Q: What does PBEsol on HSE06 geometries give for Sn on Ga's site next to interstitial H in zinc-blende GaAs (F-43m) (charge +1, spin 1/2, about C3v symmetry, nucleus: As with 3 Ga at 2.47 Å and 1 Sn at 2.60 Å, 2.6 Å from the atom with the most spin, mean of 3 alike) (remark: this charge is never the stable one; the isotropic part lacks core polarization; in a test radical the isotropic part was over 25% off the all-electron value)?
A: The Fermi contact hyperfine constant of ⁷⁵As is 24.9 MHz and the ⁷⁵As anisotropic hyperfine constant b (A∥ = a + 2b) is 24.8 MHz.